Calculated properties

According to HISS+SOC, the point defect Ca_Ir in tetragonal IrO₂ (P4₂/mnm, #136) (1-in-8 replacement) has a DOS near E_F (about ±0.4 eV) of 0.235 states/eV per atom.
According to optB88-vdW, the (010) surface of Ba2HgAsSb (P21/m) (9.4 Å film) has an electron affinity (EA) of 3.11 eV.
According to rMGGAC, a neutral Co vacancy in CoCNO2H5Cl2 (C2/c) (48-atom cell) has a total magnetic moment per cell of 11 μ_B and a max. atomic spin moment m_s of 3.044 μ_B.
According to HSE06, orthorhombic VOF₂ (Pnn2, #34) has a computed energy gap between occupied and unoccupied states of 3.414 eV and a max. atomic spin moment m_s of 0.823 μ_B.